Simulation summary

Crystal  Symmetry  Functional  Remark  Formation energy [eV atom⁻¹]
orthorhombic Sn6PtPdSr2  No. 38  LAK  doubtful: it includes the strain energy of another functional's geometry  -0.5
orthorhombic Pt5Rh  No. 65  PBEsol  -  0.0
KNaTeBr6  P312  r2SCAN+D3(BJ)-ATM  -  -1.2
orthorhombic CuPd2Ca2  No. 71  optB88-vdW  doubtful: it includes the strain energy of another functional's geometry  -0.7
monoclinic AlGa3Sb3As  No. 8  HSE06  doubtful: it includes the strain energy of another functional's geometry  -0.3
AgInSeS  I212121  PBEsol  -  -0.4
tetragonal ZnNiPtCd  No. 119  PBEsol  -  -0.2
monoclinic SnGe5S2Te4  No. 8  PET-MAD-S 1.6 (machine-learned potential)  -  -0.1
monoclinic SnTiHf2Se8  No. 12  PET-OMAD-S (machine-learned potential)  doubtful: it includes the strain energy of another functional's geometry  -1.0
tetragonal ZnLiRbO2  No. 119  PBEsol  -  -1.6
rhombohedral SnGe6Pb  No. 160  PBEsol  -  0.1
trigonal Ag2IrY3  No. 164  HSE06  -  -0.6
Sc4Si3Ge  Cm  PET-OMAD-S (machine-learned potential)  -  -0.9
hexagonal ScTlS2  No. 194  PBEsol  -  -1.4
tetragonal Cd4S2SeTe  No. 82  optB88-vdW  -  -0.6
orthorhombic HfNa2Rb2Te4  No. 21  r2SCAN+D3(BJ)  -  -1.1
tetragonal GaPdHf4  No. 97  PET-MAD-S 1.6 (machine-learned potential)  -  -0.5
Mo6PtGa  Pm-3  r2SCAN+SOC  -  -0.2
orthorhombic PtCaO3  No. 63  revTPSS  doubtful: it includes the strain energy of another functional's geometry  -1.6
cubic IrNbTaV  No. 216  r2SCAN  -  -0.4
LaIrGa3  I4mm  AM05  doubtful: it includes the strain energy of another functional's geometry  -0.6
tetragonal Al3NiPd2  No. 123  optB88-vdW  -  -0.8
orthorhombic PtMo  No. 38  LDA  doubtful: it includes the strain energy of another functional's geometry  -0.3
Hf3ZrCN3  Pm-3m  r2SCAN+SOC  -  -1.8